First-principles data

InGaZnO₄ (amorphous, quench rate = 270 K/ps), O atom (bonded to 3 In and 1 Ga at 1.95 to 2.29 Å), defect-free, quenched sample 3
functional: HSE06 on r²SCAN geometries
remark: such values missed their lab check; a learned potential made the glass
C_Q(¹⁷O): -2.57 MHz